Calculated properties

Si(110) surface with each topmost Si atom bonded to one H atom, etch step H2O2(g) → H2O (near the surface, with no covalent bond to it) + O (on the site's own Si and its neighbour Si), with the surface's Si-Si (the named bond) parted (the first reaction of H2O2 near the Si-Si chain bond of (*Si)(*SiH)2Si(OH)), 1.25 nm² cell | RPBE//r2SCAN+rVV10 (remark: not checked against measurements) | adsorption energy before reaction (negative if bound) -0.04 eV | reaction energy (from the separated reactants to the product) -4.21 eV
bare rutile GeO2(110), etch step CHF3(g) → CHF2 (on 1 O) + F (on 1 Ge) (CHF3 breaking its C-F bond), 1.07 nm² cell | r2SCAN+rVV10 (remark: not checked against measurements; sensitive to the slab's thickness) | adsorption energy before reaction (negative if bound) -0.69 eV | reaction energy (from the separated reactants to the product) -1.71 eV
clean InN(0001)-2×2 with In adatoms, reaction N2H4(g) → NH2* + NH2* (dissociative adsorption; NH2 goes to the In rest atom and NH2 to the In adatom) at an adatom and the nearest rest atom (bare In and bare In), 1.30 nm² cell | rev-vdW-DF2//r2SCAN+rVV10 (remark: not checked against measurements; its electronic state is in doubt) | adsorption energy before reaction (negative if bound) -1.92 eV | reaction energy (from the separated reactants to the product) -3.30 eV
germanium (100) surface in the 2×1 reconstruction with one hydrogen atom at each end of every dimer, etch step (*Ge)Ge(OH)3 + H2O(g) → *GeH + Ge(OH)4(g) (H2O breaking the last Ge-Ge back bond; once the site has reacted with 2 H2O), 1.28 nm² cell | HSE06-D3(BJ)//r2SCAN+rVV10 with a ωB97M-V cluster correction (remark: not checked against measurements) | adsorption energy before reaction (negative if bound) -0.43 eV
β-Si$_3$N$_4$(0001) with F and NH coverages of 6.0 and 6.0 nm⁻², etch step (*N)2(*NH)SiF + CF4(g) → (*N)2SiF2 + *NH(CF3) (CF4 breaking the Si-N back bond (to *NH)), 1.50 nm² cell | RPBE//r2SCAN+rVV10 (remark: not checked against measurements) | adsorption energy before reaction (negative if bound) 0.19 eV | reaction energy (from the separated reactants to the product) 3.96 eV | reaction energy (from the separated reactants to the product, at the best site found) 3.73 eV
hydroxylated m-HfO$_2$(-111) (2.3 terminal OH, 2.3 bridging OH and 2.3 H$_2$O per nm²), reaction O-H* + Sn(NMe2)4 → O-Sn(NMe2)3* + HNMe2 (first ligand exchange), 1.31 nm² cell | r2SCAN+rVV10 (remark: not checked against measurements) | adsorption energy before reaction (negative if bound) -1.40 eV | reaction energy (from the separated reactants to the separated products) -0.24 eV | reaction energy (from the separated reactants to the separated products, at the best site found) -2.02 eV | reaction energy (from the separated reactants to the adsorbed products, before desorption) -1.38 eV | desorption energy of the gaseous product 1.14 eV
5-coordinate surface site on α-AlF$_3$(01-12), ligand transfer F* + SOCl2 → Cl* + SOFCl, which hands Cl to a top Al atom (originally bonded to 5 F), 1.92 nm² cell | HSE06-D3(BJ)//r2SCAN+rVV10 (remark: not checked against measurements) | adsorption energy before reaction (negative if bound) -1.46 eV | reaction energy (from the separated reactants to the adsorbed products, before desorption) 0.09 eV
OH-terminated α-cristobalite SiO$_2$(101) with 4.9 OH nm⁻² as single silanols, reaction O-AlMe(OiPr)* + H2 → O-AlH(OiPr)* + CH4 (co-reactant's ligand exchange; following O-H* + AlMe2(OiPr) → O-AlMe(OiPr)* + CH4; the grafted Al is bonded to one O and one OH of the surface), 1.63 nm² cell | HSE06-D3(BJ)//r2SCAN+rVV10 (remark: not checked against measurements) | adsorption energy before reaction (negative if bound) -0.08 eV | reaction energy (from the separated reactants to the separated products) -0.21 eV | reaction energy (from the separated reactants to the adsorbed products, before desorption) -0.40 eV | desorption energy of the gaseous product 0.19 eV
bare (111)B face of InAs reconstructed with 2×2 periodicity, reaction Al(CH3)3(g) → Al(CH3)2* + CH3* (dissociative adsorption) at two atoms of one trimer (bare As and bare As), 1.92 nm² cell | r2SCAN+rVV10 (remark: not checked against measurements) | adsorption energy before reaction (negative if bound) -0.70 eV | reaction energy (from the separated reactants to the product, at the best site found) -0.98 eV
clean cation-polar (A) InP(111)-2×2 surface, reaction Zn(CH3)2(g) → ZnCH3* + CH3* (dissociative adsorption; ZnCH3 goes to the P atom and CH3 to the In atom) at two bonded surface atoms (bare In and bare P), 1.80 nm² cell | r2SCAN+rVV10 (remark: not checked against measurements) | adsorption energy before reaction (negative if bound) -0.55 eV | reaction energy (from the separated reactants to the product) -1.88 eV
(11-20) face of AlN, otherwise bare, reaction H2(g) + Cl* → H* + HCl(g) (exchange with a surface group; the molecule's H atom bonds to the surface group's Cl atom, and the rest of the molecule stays on the surface) at a surface Al atom, a neighbouring N bears H, 1.07 nm² cell | r2SCAN+rVV10 (remark: not checked against measurements) | adsorption energy before reaction (negative if bound) -0.33 eV | reaction energy (from the separated reactants to the separated products) 1.91 eV
4H-SiC(11-20) with hydrogen surface termination, reaction AlCH3(g) + H* → AlH(CH3)* (insertion in a surface bond) at a surface Si atom, 1.07 nm² cell | HSE06-D3(BJ)//r2SCAN+rVV10 (remark: not checked against measurements) | adsorption energy before reaction (negative if bound) -0.64 eV | reaction energy (from the separated reactants to the product) -1.33 eV
hydroxylated Al$_2$O$_3$(0001) of the α phase, with 5.1 terminal and 5.1 bridging OH groups per nm², reaction O-H* + ZnEt2 → O-ZnEt* + C2H6 (first ligand exchange), 1.37 nm² cell | HSE06-D3(BJ)//r2SCAN+rVV10 (remark: not checked against measurements) | adsorption energy before reaction (negative if bound) -0.75 eV | reaction energy (from the separated reactants to the separated products) -1.86 eV | reaction energy (from the separated reactants to the separated products, at the best site found) -2.04 eV | reaction energy (from the separated reactants to the adsorbed products, before desorption) -2.20 eV | desorption energy of the gaseous product 0.34 eV
Si$_{0.5}$Ge$_{0.5}$(100)(2×1) with one Cl per dimer atom, etch step (*Ge)2(*SiCl)GeCl + Cl(g) → Ge-Cl-Si, with the radical bridging the two atoms whose bond has parted (Cl• breaking the Ge-Si dimer bond, from the Ge side), at a site where one Ge atom starts bonded to Cl at 2.16, Ge at 2.44, Ge at 2.45, Si at 2.47 Å, 1.22 nm² cell | RPBE//r2SCAN+rVV10 (remark: not checked against measurements; one random arrangement of the alloy; without the halogen atom's spin-orbit coupling) | adsorption energy before reaction (negative if bound) -0.09 eV
GaN(0001) with 0.75 ML Cl (relative to top-layer Ga), etch step *GaCl + HF(g) → *GaCl-F + H (on 1 N) (HF splitting its H-F bond), at a site where one Ga atom starts bonded to N at 1.94, N at 1.95, N at 1.97, Cl at 2.17 Å, 1.05 nm² cell | HSE06-D3(BJ)//r2SCAN+rVV10 (remark: not checked against measurements; the polar slab has an unscreened field) | adsorption energy before reaction (negative if bound) -0.39 eV | reaction energy (from the separated reactants to the product) 0.54 eV